First-principles data

r²SCAN gives half-Heusler RhSbTi (No. 216) a mean atomic volume of 19.0 Å³/atom.
sX-LDA predicts that Al2PAs (P21/m) (on the lattice of Ga2PAs) has a theoretical band gap of 0.61 eV.
r2SCAN+rVV10 gives LaLuO$_{8}$V$_{2}$ (No. 119) (+0.5% biaxial strain in the (001) plane) an E$_{strain}$ of 0.515 meV per atom and a ⟨σ$_{∥}$⟩ (tension positive) of 1.174 GPa.
GGA-PBEsol predicts that CdHg$_{3}$Se$_{3}$Te (No. 160) has a Hill-averaged shear modulus G$_{H}$ of 14.07 GPa, a Young's modulus E in the Hill approximation of 38.49 GPa, a stiffness matrix element C11 of 71.29 GPa, a stiffness matrix element C12 of 38.27 GPa, a stiffness matrix element C13 of 34.84 GPa and a stiffness matrix element C33 of 77.11 GPa.
GGA-PBEsol predicts that Co$_{4}$HfNbSi$_{4}$ (No. 65) (+0.8% uniaxial strain along [100]) has a mean atomic volume of 12.8 Å³/atom.
r²SCAN predicts that CHf$_{2}$NTa$_{2}$ (No. 65) has an E$_{form}$ of -0.87 eV atom⁻¹.
GGA-PBEsol predicts that AlGaO$_{12}$W$_{2}$Y$_{2}$ (No. 147) has a stiffness matrix element C33 of 154.1 GPa, a stiffness matrix element C44 of 66.35 GPa, a ν$_{VRH}$ of 0.220, a speed of sound (longitudinal, polycrystalline) of 5.348 km/s, a transverse wave speed c$_{T}$ in a polycrystalline solid of 3.203 km/s and a θ$_{D}$^el of 472.2 K.
HSEsol+SOC predicts that half-Heusler RhScTe has a theoretical lowest direct band-gap energy E$_{dir}$ of 0.850 eV.
PET-OMAD-S (machine-learned potential) predicts that Sc2Te3 (R-3) (remark: without LO-TO splitting) has a highest Γ-point phonon frequency of 278 cm^-1.
MACE-MPA-0 (machine-learned potential) predicts that B$_{6}$InP$_{7}$ (No. 44) has a θ$_{D}$^el of 568.2 K.
LDA predicts that F$_{4}$LiRh (No. 65) has a lowest Γ-point phonon frequency excluding acoustic modes (imaginary reported as negative) of 11.23 cm^-1.
vdW-DF2 gives AgGaScSn (No. 47) an electronic density of states near the Fermi level (within about 0.2 eV) of 0.475 states/eV per atom, a mean Fermi velocity ⟨v$_{F}$⟩ of 6.327 10⁵ m/s, an unscreened plasma energy averaged over polarisation directions of 5.272 eV and a direction-averaged ρλ of 13.40 10⁻¹⁶ Ω m².
N12 predicts that cubic Rb2LiScF6 (Fm-3m, #225) (remark: without LO-TO splitting) has a highest Γ-point phonon frequency of 497 cm^-1.
PET-OMat-S (machine-learned potential) predicts that AsTe2 (C2/m) (remark: without LO-TO splitting) has a highest Γ-point phonon frequency of 207 cm^-1.
HSE06 predicts that InRb$_{2}$Sr (No. 123) has an E$_{form}$ of 0.19 eV atom⁻¹.
HSE06 gives MgO$_{4}$ScW (No. 74) a theoretical band gap of 0.00 eV.
GGA-PBEsol predicts that Cu$_{4}$S$_{3}$Tl (No. 123) has an electronic density of states near the Fermi level (within about 0.2 eV) of 0.470 states/eV per atom, a Hill-averaged shear modulus G$_{H}$ of 17.98 GPa, a Young's modulus E in the Hill approximation of 49.03 GPa, a stiffness matrix element C11 of 91.96 GPa, a stiffness matrix element C12 of 32.66 GPa and a stiffness matrix element C13 of 53.70 GPa.
r²SCAN predicts that ordered CdS$_{0.5}$Se$_{0.5}$ (No. 160) (+3% biaxial strain in the (0001) plane, other dimensions held) has a theoretical band gap of 1.05 eV.
G0W0+BSE gives copper(I) tetracyanoborate (No. 215) (-0.8% biaxial strain in the (001) plane) an E$_{B}$ of the lowest-lying direct exciton of 1.553 eV, an energy of the lowest optically active exciton of 3.805 eV and a refractive index n at 589 nm with electron-hole interaction of 1.911.
HSE06 gives platinum(II) sulfide (No. 160) (remark: without LO-TO splitting) a highest Γ-point phonon frequency of 386 cm^-1.
GGA-PBEsol predicts that Au$_{2}$Na$_{4}$PSb (No. 38) has a mean atomic volume of 23.3 Å³/atom.
GGA-PBEsol gives BiInO$_{8}$Ta$_{2}$ (No. 2) a theoretical band gap of 3.11 eV.
r²SCAN predicts that CuMgNiSc (No. 216) has an electronic density of states near the Fermi level (within about 0.2 eV) of 0.642 states/eV per atom, a mean Fermi velocity ⟨v$_{F}$⟩ of 5.576 10⁵ m/s, an unscreened plasma energy averaged over polarisation directions of 6.021 eV and a direction-averaged ρλ of 8.245 10⁻¹⁶ Ω m².
r²SCAN gives Ta$_{3}$W$_{2}$Zr (No. 123) (on the lattice of Ta3NbW2) a mean distance to the closest neighbouring atom of 2.772 Å and a ⟨d$_{NN}$⟩ (Zr site, 8-fold coordination) of 2.943 Å.